First-principles data

Task: estimate the PBEsol result for magnetite (Fe3O4) (Fd-3m).
Answer: formation energy -1.26 eV/atom
As measured, Fe3O4 (Fd-3m) has a formation enthalpy of -1118 kJ/mol (magnetite, 298 K).